| Compound | Space group | Case | Functional | CBM effective mass [mₑ] |
|---|---|---|---|---|
| Ag₂O₃ | #43 | -1% isotropic strain within the (100) plane | r²SCAN | 0.87 |